Simulation summary

[r2SCAN+rVV10] zinc blende Al0.75Sc0.25N with Be on 4.17% of the cation sites and O on 4.17% of the anion sites, stress-free, one quasi-random Al34Sc12Be2N46O2 cell (remark: not checked against measurements): energy relative to the wurtzite phase = 100.7 meV per formula unit
[r2SCAN] B_Si substitutional defect at the (131) twin boundary in C54-type TiSi₂, substituting for Si 0.4 Å from the boundary plane, one solute atom per 0.73 nm², with a the shortest axis and c the longest (remark: not checked against measurements): segregation energy from a substitutional site in bulk TiSi2 (negative if bound) = -0.79 eV
[r2SCAN + SOC + Boltzmann transport with a constant relaxation time] BaPdGe₃ (I4mm, #107), r2SCAN structure (remark: the same calculation in r2SCAN missed its lab check on Hall coefficients for a constant mean free path; the mean Hall coefficient's sign depends on the scattering that is assumed): ordinary weak-field Hall coefficient at 295 K (negative if electron-like) (field along a) = 2.13 ×10⁻¹⁰ m³/C, ordinary weak-field Hall coefficient at 295 K (negative if electron-like) (field along c) = 2.98 ×10⁻¹⁰ m³/C, ordinary weak-field Hall coefficient at 295 K (negative if electron-like) (averaged over directions) = 2.42 ×10⁻¹⁰ m³/C
[r2SCAN] 4H-silicon carbide, silicon antisite on the carbon site complexed with the oxygen interstitial, 4H polytype, charge 0, C1 symmetry, local vibrational mode: the 2nd highest of 3 found about its light atoms, an asymmetric Si-Si-Si stretch, in a phonon gap (remark: its lab check passed, but had no case like this; the structure changed as it relaxed): harmonic wavenumber = 700 cm-1, harmonic wavenumber (³⁰Si in place of ²⁸Si at the defect's Si) = 689 cm-1, harmonic wavenumber (³⁰Si in place of ²⁸Si at a Si 2.13 Å from the defect's Si) = 694 cm-1
[transition-state theory on HSE06-D3(BJ)//r2SCAN+rVV10] amorphous Si₃N₄ with surface densities of 4.3 NH₂ and 4.3 NH per nm², reaction [C5H9O2]* + MoO2Cl2 → Cl* + [C5H9O2]MoO2Cl at a full inhibitor layer of pivalic acid (bound by tBuCOOH + NH2* → C5H9O2* + NH3; 3.4 per nm²), less one molecule per cell,, 1.16 nm² cell, gas at 10 Pa (remark: not checked against measurements; from a constrained structure, not a true saddle; its edge-sharing tetrahedra may be unusually reactive; one patch of a glass that a learned potential made; the slab has a lower form; with estimated vibrations): log10 of the net rate per site in s⁻¹, ignoring competing reactions (250 °C) = -5.1, log10 of the net rate per site in s⁻¹, ignoring competing reactions (400 °C) = -4.4, log10 of the net rate per site in s⁻¹, ignoring competing reactions (550 °C) = -3.9
[transition-state theory with Eckart tunneling on r2SCAN-D4//ωB97X-D3(BJ)] the gas-phase abstraction CoCl2 + CH3 → CoCl + CH3Cl (remark: not checked against measurements; part of the path wasn't followed, so the barrier may be higher): log10 of the rate constant in cm³ molecule⁻¹ s⁻¹ (100 °C, high-pressure limit) = -20.1, log10 of the rate constant in cm³ molecule⁻¹ s⁻¹ (200 °C, high-pressure limit) = -17.8, log10 of the rate constant in cm³ molecule⁻¹ s⁻¹ (300 °C, high-pressure limit) = -16.3, log10 of the rate constant in cm³ molecule⁻¹ s⁻¹ (400 °C, high-pressure limit) = -15.3
[PBEsol on HSE06 geometries] overlayer of Al₂O₃ on (001)-oriented In₀.₅Ga₀.₅As terminated by arsenic atoms, mean line of the regular Ga atoms inside the In0.5Ga0.5As in a stack (remark: one small model of the interface; the alloy is an ordered stand-in): standard deviation over atoms of the initial-state Ga 2p shift = 0.04 eV
[LAK ΔSCF on r2SCAN geometries] amorphous indium gallium zinc oxide with an atomic ratio of In:Ga:Zn = 1:3:6, Zn atom (neighbours O at 1.91, 1.93, 1.99 and 2.05 Å; nearest metal Ga at 2.87 Å), defect-free, quenched sample 4 (remark: not checked against measurements; a learned potential made the glass): core-level Zn 2p binding-energy shift (relative to its element's mean in the defect-free film) = -0.40 eV
[ωB97M-V/C-PCM//B3LYP-D4] Si-O bond cleavage in Si(OH)₃-OH by HF in aqueous solution, 1 further explicit water, etchant at 1 mol/L, associative path (remark: this method missed its lab check): Gibbs energy barrier at 25 °C (largest rise from the reactants or any minimum reached first) = 86.9 kJ/mol, log10 of the Eyring rate per bond in s⁻¹ (25 °C, 1 mol/L of etchant) = -2.4
[B2GP-PLYP-D3(BJ)//ωB97X-D3(BJ)] gas-phase electron collision with C₂F₅CH=CH₂ that yields a singly charged atomic fluorine cation, neutral CF₃CFCHCH₂ and 2 free electrons, parent molecule: 3,3,4,4,4-pentafluoro-1-butene (remark: this method's mean absolute error is over its lab check's limit): thermochemical threshold energy at 0 K = 21.72 eV
[PBEsol] a single Co adatom on Mo(110) with Ni in a quarter of its top layer (remark: the same calculation in r2SCAN+rVV10 missed its lab check on metal adatoms; the added element's arrangement is assumed): adsorption energy from the free atom (negative if bound) = -5.229 eV
[r2SCAN+rVV10] silanol-terminated SiO₂(101) in the α-cristobalite structure, αOH = 4.9 OH/nm² (single silanols only), reaction O-AlMe2* + H → O-AlMe* + CH4 (ligand's removal by a hydrogen atom; following O-H* + AlMe3 → O-AlMe2* + CH4; the grafted Al is bonded to one O and one OH of the surface), 1.63 nm² cell (remark: not checked against measurements): activation barrier (from the adsorbed state) = 0.65 eV, transition-state energy (relative to the separated reactants) = 0.56 eV, reverse barrier (from the adsorbed products) = 1.73 eV, overall barrier (largest rise from any state to a later one, desorption included) = 0.65 eV
[r2SCAN on r2SCAN+rVV10 geometries] TiN(111) with a mixed O/OH termination (O:OH = 2:1) filling all sites of the next N layer, Hf atom (bonded to 4 I, and to O of the surface) of intact adsorbed HfI4, coverage 1.08 per nm² (remark: an idealized termination): Bader charge of Hf (ground state) = 2.12 e, Bader charge of Hf (with the core hole, counting its charge) = 1.79 e, adsorbate's gain of Bader electrons with the core hole (which overstates the charge transfer) = 0.90
[optB88-vdW//rev-vdW-DF2] CHC(ads) → C2(ads) + H(ads) on Si-terminated RhSi(011) (MnP type, axes b < a < c) (remark: not checked against measurements): reaction energy (each species adsorbed separately) = 0.81 eV
[rev-vdW-DF2] Mo(NH)F₅ adsorbed on the Mo/N-terminated (001) surface of β-Mo₂N (remark: this method missed its lab check): formation energy (against Mo(s), HF(g), NH3(g) and H2(g)) = -4.98 eV
[r2SCAN+rVV10] Si-doped polar orthorhombic Hf₀.₅Zr₀.₅O₂ (Pca2₁) with Si on 6.25% of cation sites, clamped to the polar phase's (001) plane at -1% biaxial strain, in its own lowest orientation, one quasi-random Hf15Zr15Si2O64 cell: volume per cation site = 32.87 Å³, mean in-plane stress (positive if tensile) = -4.0 GPa
[CCSD(T)//ωB97X-D3(BJ)] gas-phase dissociative electron attachment e⁻ + C6H5I → Ph + I⁻, parent molecule: iodobenzene (remark: not checked against measurements): thermochemical threshold energy at 0 K = -0.10 eV
[r2SCAN-D4/SMD//B3LYP-D4] neutral hydrolysis of the Si–C bond of the SiC or SiCO model cluster Si(OH)₃-CH₂SiH₃ in water, no further explicit waters, etchant at 1 mol/L, direct path with no adduct (remark: this method missed its lab check): Gibbs energy barrier at 25 °C (largest rise from the reactants or any minimum reached first) = 187.2 kJ/mol, log10 of the Eyring rate per bond in s⁻¹ (25 °C, in pure water) = -20.0
[detailed balance with unit sticking on RPBE//rev-vdW-DF2] C₂H₂(ads) on W(110) (remark: the same calculation in rev-vdW-DF2 missed its lab check on binding energies): log10 of the desorption rate constant in s⁻¹ (200 °C) = -23.3, log10 of the desorption rate constant in s⁻¹ (300 °C) = -16.2, log10 of the desorption rate constant in s⁻¹ (400 °C) = -11.3
[B2GP-PLYP-D3(BJ)//ωB97X-D3(BJ)] the gas-phase dissociative ionization e⁻ + MgCp(SH) → Mg(SH)⁺ + Cp + 2 e⁻ (remark: not checked against measurements): thermochemical threshold energy at 0 K = 10.86 eV
[r2SCAN+rVV10] Si(100)(2×1)-H, one H atop each dimer atom, etch step (*Si)2(*SiH)Si(OH) + H2O(g) → (*Si)2Si(OH)2 + *SiH2 (H2O breaking the Si-Si dimer bond), 1.18 nm² cell: zero-point correction to the activation barrier (from the adsorbed state) = -0.04 eV, zero-point correction to the transition-state energy (relative to the separated reactants) = 0.05 eV, zero-point correction to the adsorption energy before reaction = 0.09 eV, zero-point correction to the reaction energy (from the separated reactants to the product) = 0.02 eV
[HISS] near-interface V_O, monoclinic HfO₂(001) on amorphous SiO₂, 2.6 Å into the monoclinic HfO2 from interface 2, at a site bonded to 4 Hf (remark: one site in one model; the same calculation in HSE06 missed its lab check): effective correlation energy U (charge +1) = 0.23 eV
[PBEsol] perovskite (SrTiO₃)_8 containing 2 Sr-site Y and 2 Ti-site Al, one quasi-random cell, stress-free (remark: not checked against measurements): energy relative to 0.75 perovskite SrTiO3 + 0.25 perovskite YAlO3 = 147.3 meV per formula unit
[PBE0-D3(BJ)/SMD//B3LYP-D4 with no outer waters] the aqueous equilibrium [Ga(H2O)6]³⁺ + C2H4NO2⁻ ⇌ [Ga(C2H4NO2)(H2O)4]²⁺ + 2 H2O, ligand, in any protonation state: glycinate (remark: the same calculation in ωB97M-V/SMD missed its lab check; the method's mean absolute error on like measurements is 8.8 log units): log10 of the binding constant at 25 °C = 22.8
[r2SCAN with HSE06 band edges] rutile MgF2 (P42/mnm), interstitial Si, in the growth that favours it most, with chemical potentials relative to the elements of 0 eV for Si (remark: a lower state may be missing; an unsure finite-size correction; not checked against measurements): formation energy with Fermi level at valence band top (charge +4) = -14.20 eV, formation energy with Fermi level at valence band top (charge -3) = 34.03 eV, formation energy with Fermi level at valence band top (charge -4) = 43.72 eV
[r2SCAN] regular Si-Si bond with added NH near the interface of SiO2 on Si(001) (model 3), 1.6 Å into the Si from interface 1 (remark: one site in one model; a lower structure may be missing; not checked against measurements): binding energy (positive if bound) relative to a free NH radical (charge 0 before and after) = 4.84 eV, binding energy (positive if bound) relative to a free NH radical (Fermi level at the VBM of Si) = 4.84 eV, binding energy (positive if bound) relative to a free NH radical (Fermi level at mid-gap of Si) = 4.84 eV, binding energy (positive if bound) relative to a free NH radical (Fermi level at the CBM of Si) = 4.84 eV
[PBEsol] superlattice built from repeated rutile TiO₂/HfO₂ (100) bilayers, 2 and 1 cation planes in turn, stress-free, space group Pnn2, the ideal rutile cell's axes (remark: not checked against measurements; the rutile cell can't hold a distortion that may lower it; the cell is polar, so this may be a frozen ferroelectric's response; undoped rutile TiO2 comes out much too soft): ionic polarization from formal charges = 23.3 μC/cm²
[ωB97M-V//ωB97X-D3(BJ)] the gas-phase dissociation PH(OH)⁻ → PH⁻ + OH (remark: not checked against measurements): dissociation energy at 0 K = 3.58 eV
[r2SCAN+rVV10] vanadium on W's site in free-standing monolayer WSe2 (2H) under 2% biaxial compression (remark: a lower bound, as the guest's own compounds aren't counted; not checked against measurements): formation energy when neutral (W-rich, with V from bcc V) = -0.31 eV, formation energy when neutral (Se-rich, with V from bcc V) = -1.89 eV
[ωB97M-V/SMD//B3LYP-D4 with no outer waters] [In(C₄H₁₃N₃)(H₂O)₃]³⁺ dissolved in water, distorted octahedral, singlet, ligand bound by 3 amine N; ligand, in any protonation state: diethylenetriamine: intrinsic atomic orbital charge on In = 1.59 e, intrinsic atomic orbital charge on the diethylenetriamine ligand = 0.84 e, mean intrinsic atomic orbital charge per water ligand = 0.19 e, intrinsic atomic orbital charge on the most positive H = 0.447 e
[rev-vdW-DF2] CN on CH/Ru(0001) at a precoverage of 7.9 CH/nm², 1.02 nm² cell (remark: the layer has a lower arrangement that the search missed): shortest bond from adsorbate C to surface Ru = 1.96 Å, shortest bond from adsorbate N to surface Ru = 2.31 Å, C-N bond length within the adsorbate = 1.23 Å
[r2SCAN+rVV10] β-ZrF₄(100) with one extra ZrF₄ unit, reaction ZrCl* + F* + HCl(g) → ZrCl2* + HF(g) at the added Zr atom (originally bonded to 6 F), 1.54 nm² cell (remark: not checked against measurements): reaction energy of the ligand's uptake = 0.29 eV